We ran r2SCAN+rVV10 on KBiS2 in R-3m (at 300 K) and found that its median mean free path of heat-carrying phonons is 8.0 nm, its median group velocity of heat-carrying phonons is 1.9 km s⁻¹ and its median lifetime of heat-carrying phonons is 4.6 ps.
We ran r²SCAN on ordered Sr<sub>0.5</sub>Ca<sub>1.5</sub>Ge in Pmc2<sub>1</sub> (T = 600 K) and found that its median mean free path of heat-carrying phonons is 6.6 nm, its median group velocity of heat-carrying phonons is 2.3 km s⁻¹ and its median lifetime of heat-carrying phonons is 2.6 ps.